First-principles data

r2SCAN+rVV10 gives the band of the Si-O stretch of OH bonded to Si (one mode per cell) at the reacting site before the step O-H* + SiMe3(NMe2) → O-SiMe3* + HNMe2 on silicon (100)-(2×1) surface with one OH group and one hydrogen atom per dimer and the groups lined up on one side of the row (computational cell 1.2 nm² in area) (remark: not checked against measurements; this method's intensities are noisy on Si and Ge, and weak ones by twofold or more) an infrared intensity I⊥ (per cell, field perpendicular to the surface plane) of 68 km/mol.
rev-vdW-DF2 predicts that the band of the antisymmetric deformation of CH3 bonded to Si (16 modes per cell) on α-cristobalite SiO2(101) with 4.9 Si-CH3 per nm² (1.6 nm² cell) (remark: not checked against measurements) has an infrared intensity I⊥ (per cell, field perpendicular to the surface plane) of 3.4 km/mol.